DFT results

| formula | case | method | remark | E<sub>B</sub>(W 4f7/2) (E<sub>F</sub> = 0, calibrated to one experimental line) [eV] | W 4f7/2 core-level shift with respect to the substrate line [eV] |
|---|---|---|---|---|---|
| adsorbate-free W(110) | surface W atom (bonded to 10 W, and to F of the adsorbate; 0.3 Å above the adsorbate-free surface's top heavy atom) beside reacted hexafluorobutadiene (split into 3 × F (on W) and C4F3 (on W)), coverage 0.88 per nm² | PBEsol ΔSCF on r2SCAN+rVV10 geometries | its lab check passed, but had no case like this; other products may be lower | 31.79 | 0.40 |